First-principles data

Pt2ZnAg [P4/mmm], -3% biaxial strain in the (001) plane, other dimensions held / GGA-PBE / lowest ω_opt(Γ) (< 0 if imaginary): 108.6 cm-1